First-principles data

anisotropic Eliashberg theory in r2SCAN gives Mg4Ag5In in P4/mmm an anisotropic Eliashberg T_c (r2SCAN, with any spin-orbit correction) of 0.0 K.
anisotropic Eliashberg theory in r2SCAN gives Y2ZnS in Cmcm an anisotropic Eliashberg T_c (r2SCAN, with any spin-orbit correction) of 1.2 K.
anisotropic Eliashberg theory in r2SCAN predicts that Ba7Pd5 in C2/m has an anisotropic Eliashberg T_c (r2SCAN, with any spin-orbit correction) of 0.0 K.
anisotropic Eliashberg theory in r2SCAN gives Sc2RhAl in P4/mmm an anisotropic Eliashberg T_c (r2SCAN, with any spin-orbit correction) of 5.4 K.